Calculations on orthorhombic Sc2O3 (Pbca) with SevenNet-0 (machine-learned potential) yield a formation energy of -3.55 eV per atom. Experimentally, Sc2O3 (Ia-3) has a formation enthalpy of -455.4 kcal/mol (298 K).